{"compound": "BaTa2V2O11(10-14) slab", "space_group": "R-3m, rhombohedral", "system": "top layer a half layer of Ta2O6, then V, from the bulk band edges", "method": "r2SCAN", "ionization potential [eV]": 8.32}
{"compound": "BaCaAg", "space_group": "P21/c", "system": "(010) surface, ending in Ca over Ba", "method": "r2SCAN", "surface energy [J/m2]": 0.51}
{"compound": "takedaite (tricalcium diborate)", "system": "H interstitial (H_i)", "method": "HSE06", "transition level above valence band (+1/-1) [eV]": 3.71, "transition level below conduction band (+1/-1) [eV]": 3.04}
{"compound": "Sr3MoN4", "space_group": "C2/c", "system": "(100) surface, ending in N over N and Sr, from the bulk band edges", "method": "r2SCAN", "ionization potential [eV]": 4.45}
{"compound": "ilmenite-type zinc metastannate(0001) slab", "space_group": "R-3, rhombohedral", "system": "top layer Zn, then 3 O, from the bulk band edges", "method": "r2SCAN", "electron affinity [eV]": 4.82}
{"compound": "hafnon (hafnium orthosilicate)", "system": "N interstitial (N_i), in the growth that favours it most", "method": "r²SCAN with HSE06 band edges", "formation energy with Fermi level in mid gap [eV]": 5.89}
{"compound": "CaFe2O4-type strontium yttrium oxide", "system": "F on the O site (F_O), site 4c at 0.49 0.25 0.28", "method": "r²SCAN with HSE06 band edges", "remark": "further charges may be stable", "unpaired electrons (charge +1)": 0.00, "unpaired electrons (charge 0)": 1}
{"compound": "HoCuAl(0001) slab", "space_group": "P-62m, hexagonal", "system": "top layer Ho3Cu, then Cu2Al3 and, on the other side, top layer Cu2Al3, then Ho3Cu", "method": "r2SCAN", "mean surface energy [J/m²]": 1.62, "mean tensile surface stress averaged over directions [N/m]": 0.9}
{"compound": "double perovskite Ba2DySbO6", "system": "Zr on the Dy site (Zr_Dy), in the growth that favours it most", "method": "r²SCAN with HSE06 band edges", "formation energy with Fermi level at valence band top (charge +1) [eV]": -3.11, "formation energy with Fermi level at valence band top (charge -1) [eV]": 6.07}
{"compound": "cadmium diarsenide (CdAs2)", "space_group": "I4_122, tetragonal", "system": "(100)-oriented surface, top layer As, then 2 Cd, from the bulk band edges", "method": "HSE06", "ionization potential [eV]": 5.50}
{"compound": "NdGeSi", "space_group": "Imma", "system": "(013) surface, ending in Si over Ge", "method": "r2SCAN", "outer atoms move out from slab middle (Si) [Å]": -0.27}
{"compound": "half-Heusler TaRuSb(100) slab", "system": "top layer a half layer of Ru, then TaSb, from the bulk band edges", "method": "HSE06", "ionization potential [eV]": 4.58}
{"compound": "4H-silicon carbide", "system": "P interstitial (P_i)", "method": "r²SCAN with HSE06 band edges", "remark": "further charges may be stable", "zero phonon line (hole capture at charge -1) [eV]": 2.27, "relaxation energy (hole capture at charge -1) [eV]": 0.54, "mean phonon energy (hole capture at charge -1) [meV]": 76, "lower bound on the Huang Rhys factor (hole capture at charge -1)": 7.1, "classical barrier to nonradiative capture (hole capture at charge -1) [eV]": 1.41, "emission peak if radiative (hole capture at charge -1) [eV]": 1.74}
{"compound": "BaAu2O4", "space_group": "I41/a", "system": "interstitial Au", "method": "HSE06", "remark": "further charges may be stable", "transition level above valence band (+1/0) [eV]": 2.44, "transition level below conduction band (+1/0) [eV]": 0.66}
{"compound": "HfTi7N8", "space_group": "Fm-3m", "system": "N migration by the vacancy mechanism, path: the easiest", "method": "r²SCAN on a learned potential's paths", "migration barrier [eV]": 3.28}
{"compound": "C2H6O2", "space_group": "P212121", "system": "O vacancy, site 4a at 0.01 0.65 0.89", "method": "r²SCAN+rVV10 with HSE06 band edges", "remark": "Its formation energy is below zero at every Fermi level, so either the crystal takes up this defect in bulk, or a competing phase that would limit it isn't listed", "transition level above valence band (+2/0) [eV]": 1.48, "transition level below conduction band (+2/0) [eV]": 5.95, "transition level above valence band (0/-1) [eV]": 7.16, "transition level below conduction band (0/-1) [eV]": 0.28}
{"compound": "Cd4BeS5", "space_group": "I-4, tetragonal", "system": "vanadium on the Cd site", "method": "r²SCAN with HSE06 band edges", "zero phonon line (hole capture at charge 0) [eV]": 1.89, "relaxation energy (hole capture at charge 0) [eV]": 0.56, "mean phonon energy (hole capture at charge 0) [meV]": 35, "lower bound on the Huang Rhys factor (hole capture at charge 0)": 15.9, "classical barrier to nonradiative capture (hole capture at charge 0) [eV]": 0.80, "emission peak if radiative (hole capture at charge 0) [eV]": 1.33}
{"compound": "Ruddlesden-Popper Sr2TiO4", "space_group": "I4/mmm", "system": "(110) surface, ending in half a plane of O over Sr2TiO2, from the bulk band edges", "method": "r2SCAN", "ionization potential [eV]": 5.80}
{"compound": "pavonite (AgBi3S5)", "system": "(11-1)-oriented surface, top layer S, then BiS, from the bulk band edges", "method": "r2SCAN", "electron affinity [eV]": 4.17}
{"compound": "calcium ferrite-type strontium indate", "system": "N on the O site (N_O), site 4c at 0.29 0.25 0.83", "method": "HSE06", "remark": "further charges may be stable", "transition level above valence band (+3/0) [eV]": 1.06, "transition level below conduction band (+3/0) [eV]": 2.42, "transition level above valence band (0/-1) [eV]": 1.85, "transition level below conduction band (0/-1) [eV]": 1.64}
{"compound": "Ba5Ta4O15", "space_group": "P-3m1, trigonal", "system": "native Ta interstitial (Ta_i), in the growth that favours it most", "method": "r²SCAN with HSE06 band edges", "remark": "further charges may be stable", "formation energy with Fermi level at valence band top (charge +5) [eV]": -16.23, "formation energy with Fermi level at valence band top (charge +4) [eV]": -12.85, "formation energy with Fermi level at valence band top (charge +3) [eV]": -9.61, "formation energy with Fermi level at valence band top (charge +2) [eV]": -5.29}
{"compound": "ZrPd2Pt5(101) slab", "space_group": "I4/mmm, tetragonal", "system": "top layer a half layer of Pt, then Pt and Pd", "method": "r2SCAN", "outer atoms move out from slab middle (Pt) [Å]": -0.18}
{"compound": "MoxGe1−xO2 (x = 0.75)", "space_group": "P4_2/mnm, tetragonal", "system": "random solid solution", "method": "r²SCAN+U", "formation energy [eV/atom]": -1.99}
{"compound": "InGa7As8", "space_group": "F-43m", "system": "Pr on In's site, in the growth that favours it most", "method": "r²SCAN with HSE06 band edges", "formation energy with Fermi level at valence band top (charge +2) [eV]": 3.09, "formation energy with Fermi level at valence band top (charge 0) [eV]": 2.68}
{"compound": "Li4CaB10O16(OH)4", "space_group": "Pnc2, orthorhombic", "system": "Mg on the Li site (Mg_Li), site 4c at 0.32 0.55 0.19, in the growth that favours it most", "method": "r²SCAN with HSE06 band edges", "formation energy with Fermi level in mid gap [eV]": 0.96}
{"compound": "ordered Cd0.75Zn0.25S", "space_group": "P-43m, cubic", "system": "Al on the Zn site (Al_Zn)", "method": "HSE06", "transition level above valence band (+1/0) [eV]": 2.30, "transition level below conduction band (+1/0) [eV]": 0.03}
{"compound": "Ag3As0.75P0.25O4", "space_group": "P-43n, cubic", "system": "random solid solution", "method": "HSE06", "remark": "The cell didn't keep the structure that is given, since the atoms of one kind of site moved 0.27 Å together, so its values are those of a distorted form", "calculated least direct gap [eV]": 1.73}
{"compound": "samarium borate (SmBO3)", "space_group": "P-1, triclinic", "system": "Zr on the Sm site (Zr_Sm), site 2i at 0.44 0.22 0.81, in the growth that favours it most", "method": "r²SCAN with HSE06 band edges", "formation energy with Fermi level at valence band top (charge +1) [eV]": -3.21, "formation energy with Fermi level at valence band top (charge 0) [eV]": 1.78, "formation energy with Fermi level at valence band top (charge -2) [eV]": 13.80, "formation energy with Fermi level at valence band top (charge -3) [eV]": 19.83}
{"compound": "HfTi2Pd4Sb4", "space_group": "I-42m", "system": "(110) surface, ending in half a plane of Pd over Ti2Sb2 and, on the other side, ending in half a plane of Pd over HfPd2Sb2", "method": "r2SCAN", "mean surface energy [J/m²]": 1.44, "mean tensile surface stress averaged over directions [N/m]": 0.6}
{"compound": "orthorhombic lead(II) chloride(101) slab", "system": "top layer Cl, then Pb", "method": "r²SCAN+rVV10", "surface energy [J/m2]": 0.35}
{"compound": "Cu3P4S3Br3", "space_group": "Pnma", "system": "interstitial H", "method": "r²SCAN with HSE06 band edges", "emission width at 300 K (hole capture at charge -1) [eV]": 0.32}
{"compound": "tetragonal STO", "system": "diffusion of interstitial Al, triply positive", "method": "CCSD(T) embedded in RPA+", "remark": "this method missed its lab check", "migration barrier (in all three dimensions) [eV]": 0.32}